Simulation summary

vdW-DF-cx gives La2PdIrAl4 (Amm2) (remark: doubtful: it includes the strain energy of another functional's geometry) a formation energy of -0.75 eV per atom.
r²SCAN predicts that Ga3AlPAs3 (Pmm2) has a formation energy of -0.52 eV per atom.
r²SCAN predicts that PtNi3Ge2 (P4mm) has a formation energy of -0.30 eV per atom.
HSE predicts that RbCsNa2SeS (Imm2) has a formation energy of -1.18 eV per atom.
SevenNet-l3i5 (machine-learned potential) gives Sr4TeSe3 (R-3m) a formation energy of -1.98 eV per atom.
Experimentally, Ag0.5Au0.5 (alloy, Fm-3m) has a formation enthalpy of -0.95 kcal/mol, or -0.0412 eV/atom (solid solution). HSE gives AuAg (R-3m) (remark: doubtful: it includes the strain energy of another functional's geometry) a formation energy of -0.05 eV per atom.
DFT-LDA gives TiPd6In (P4/mmm) (remark: doubtful: it includes the strain energy of another functional's geometry) a formation energy of -0.59 eV per atom.
r²SCAN gives NaLiGa2Te4 (I-4) a formation energy of -0.72 eV per atom.
PBEsol+SOC gives Hf4InPtN2 (P-6m2) (remark: doubtful: it includes the strain energy of another functional's geometry) a formation energy of -1.25 eV per atom.
WC gives BaSr2MgO (P4/mmm) a formation energy of -1.21 eV per atom.
r²SCAN gives Fe2TaGe (Fm-3m) a formation energy of -0.03 eV per atom.
PET-MAD-S 1.6 (machine-learned potential) gives SrPbF6 (P312) a formation energy of -2.93 eV per atom.